Simulation summary

NaSnSb (R3m) was studied in hybrid DFT (HSE06), where its calculated smallest direct gap equals 0.587 eV.